Calculated properties

compound, symmetry, case, theory, result
PbSiC2, R3m, -, GW (G0W0@PBE), computed band-gap energy 1.1 eV
GaInPSb, No. 156, +1% isotropic strain within the (0001) plane, DFT (PBE), perpendicular strain ε⊥ along the (0001) normal -0.446 %